Compound  Theory  Remark  Energy of the dissociatively chemisorbed state relative to the isolated molecule and sheet [eV]
one H2 molecule on free-standing monolayer 1H-MoS2 with two neighbouring S vacancies in the upper face  rev-vdW-DF2 on r2SCAN+rVV10 geometries  r2SCAN+rVV10 missed its lab check on the few such cases measured; one such state, which may not be the lowest  -0.71